Simulation summary

[RPBE on r2SCAN geometries] orthorhombic RhSi in #62, Pt solute, chemical-potential range limited by precipitation of the pure elements or by vacancies forming spontaneously, without other compounds as competing phases (remark: the same calculation in r2SCAN missed its lab check): Rh-rich equilibrium activation enthalpy of diffusion via V_Rh, with its most stable site as the zero of energy = 5.26 eV, equilibrium activation energy Q for diffusion via Rh vacancies in the Si-rich limit, measured from its lowest-energy site = 3.68 eV
[optB86b-vdW on r2SCAN geometries] cubic RhAl in #221, Zn solute, chemical-potential range limited by precipitation of the pure elements or by vacancies forming spontaneously, without other compounds as competing phases (remark: the same calculation in r2SCAN missed its lab check; this route is in doubt): Rh-rich equilibrium activation enthalpy of diffusion via V_Rh, with its most stable site as the zero of energy = 8.71 eV, equilibrium activation energy Q for diffusion via Rh vacancies in the Al-rich limit, measured from its lowest-energy site = 3.51 eV